First-principles data

Q: What does DFT (r2SCAN) give for a Ru interstitial defect (Ru_i) in ordered Mg0.5Zn0.5O (space group Pmc2_1, orthorhombic) (ordered alloy)?
A: The distance between Ru and its nearest neighbor O in the +4 charge state is 1.98 Å, the distance between Ru and its nearest neighbor O in the +3 charge state is 2.05 Å, the distance between Ru and its nearest neighbor O in the +2 charge state is 2.17 Å, the distance between Ru and its nearest neighbor O in the +1 charge state is 1.93 Å and the distance between Ru and its nearest neighbor O in the 0 charge state is 1.95 Å.

Q: What does DFT (r2SCAN) give for substitutional Ru on the Zr site (Ru_Zr) in PbZrO3 (space group Pbam, orthorhombic)?
A: The distance between Ru and its nearest neighbor O in the +4 charge state is 1.84 Å, the displacement of Ru from the lattice site in charge state +4 is 0.09 Å, the distance between Ru and its nearest neighbor O in the +3 charge state is 1.82 Å, the displacement of Ru from the lattice site in charge state +3 is 0.09 Å, the distance between Ru and its nearest neighbor O in the +2 charge state is 1.87 Å and the displacement of Ru from the lattice site in charge state +2 is 0.07 Å.